With r2SCAN+U and HSE06, we obtain for Ni5O8 [R-3m] an ω_LO,max of 677 cm^-1.
Calculations on Ag2SnSiS4 [Pmn21] with DFT (r2SCAN) yield an ω_LO,max of 547 cm^-1.
With r2SCAN and r2SCAN+rVV10, we obtain for monoclinic F7Sb2 [P2_1/m, no. 11] an ω_LO,max of 686 cm^-1.
With r2SCAN+U and HSE06, we obtain for monoclinic CaF5Ni [C2/c, no. 15] an ω_LO,max of 735 cm^-1.
Calculations on α-O7P2Sr2 with DFT (r2SCAN) yield an ω_LO,max of 1207 cm^-1.
With r2SCAN and r2SCAN+rVV10, we obtain for Cs2LiNbS4 [P-1] an ω_LO,max of 486 cm^-1.
Calculations on La2ThS5 [Pnma] with DFT (r2SCAN) yield an ω_LO,max of 337 cm^-1.
With r2SCAN+rVV10 and HSE06, we obtain for monoclinic Ba2Cl7Gd [P2_1/c, no. 14] an ω_LO,max of 265 cm^-1.
Calculations on tetragonal AgCu2NbSe4 [P-42m, no. 111] with r2SCAN and r2SCAN+rVV10 yield an ω_LO,max of 313 cm^-1.
With DFT (r2SCAN), we obtain for rhombohedral GeN3Sr3 [R-3, no. 148] an ω_LO,max of 609 cm^-1.
With r2SCAN+rVV10 and HSE06, we obtain for tetragonal AsMnRb [P4/nmm, no. 129] an ω_LO,max of 231 cm^-1.
Calculations on Ca2MnAs2 [Cmc21] with r2SCAN and PBEsol+U yield an ω_LO,max of 264 cm^-1.